{"compound": "SiO2 on GaN(1-100)", "system": "Ga atom (bonded to 3 N at 1.85 to 1.89 Å; 4.6 Å from the defect's centre; 1.2 Å into the GaN from the interface) at an N vacancy with added 2 H (charge +3; 0.3 Å into the amorphous SiO2 from the interface) in a stack", "method": "HSE06 hybrid DFT", "remark": "one small model of the interface; atoms move off their sites; the passivant doesn't stay bonded at the defect; a lower structure may be missing", "q_IAO(Ga) in the ground state [e]": 0.98}
{"compound": "a-Al2O3/a-InGaZnO4 stack", "system": "Ga atom (bonded to 3 O at 1.80 to 1.94 Å and 1 N at 1.85 Å; bonded to the added N; 0.7 Å into the amorphous InGaZnO4 from the interface) at an O vacancy with 2 N in place of 2 O beside it (charge +2; 0.8 Å into the amorphous InGaZnO4 from the interface) in a stack", "method": "HSE06 hybrid DFT", "remark": "one small model of the interface; includes a wider rearrangement of the stack", "q_IAO(Ga) in the ground state [e]": 1.11}
{"compound": "GaN(0001)–Al2SiO5 interface structure", "system": "Ga atom (bonded to 4 N at 1.92 to 1.95 Å; 1.9 Å from the defect's centre; 1.7 Å into the GaN from the interface at the N face (000-1) of GaN) at an N dangling bond (backed by three Ga) (charge 0; spin moment 1 μB; 1.2 Å into the GaN from the interface at the N face (000-1) of GaN) in a stack", "method": "HSE06 hybrid DFT", "remark": "one small model of the interface", "q_IAO(Ga) in the ground state [e]": 0.86}